{"formula": "gaseous AlCpCl2", "case": "name: dichloro(cyclopentadienyl)aluminium", "xc": "ωB97M-V//ωB97X-D3(BJ)", "remark": "not checked against measurements", "vertical ionisation energy (VIE) [eV]": 9.45, "first adiabatic ionization energy [eV]": 8.91, "adiabatic EA with rearrangement of the anion [eV]": 0.58, "anion VDE (rearranged anion structure) [eV]": 2.43}